Computed values

Within PBE, orthorhombic AuCuCd2Pb2 [F222, no. 22] (uniaxial strain ε = -3% along [001]) (remark: doubtful) is found to have a uniaxial stress, positive in tension of -1.305 GPa.
Ti3V2N5 [R-3m] (+2% uniaxial strain along [0001]) was studied in r2SCAN, where its uniaxial stress, positive in tension equals 8.463 GPa.
monoclinic Cu7In3 [C2, no. 5] (uniaxial strain ε = +1% along [010]) was studied in PBE (remark: doubtful), where its uniaxial stress, positive in tension equals 1.068 GPa.
Within PBEsol, monoclinic hafnium titanate [C2/m, no. 12] (uniaxial strain ε = +3% along [010]) is found to have a uniaxial stress, positive in tension of 7.578 GPa.
SbSI [P21/m] (-1.5% uniaxial strain along [100], other dimensions held) was studied in rev-vdW-DF2, where its uniaxial stress, positive in tension equals -0.550 GPa.
LiLaBi2 [P4/nmm] (+1.5% uniaxial strain along [110], other dimensions held) was studied in r2SCAN, where its uniaxial stress, positive in tension equals 1.660 GPa.
rhombohedral AgCu7O4 [R-3m, no. 166] (uniaxial [1-100] strain of -4.5%, laterally clamped) was studied in PBE, where its uniaxial stress, positive in tension equals -5.687 GPa.
Within PBEsol, Ge3Si3N8 [R-3m] (+3.6% uniaxial strain along [1-100], other dimensions held) is found to have a uniaxial stress, positive in tension of 19.31 GPa.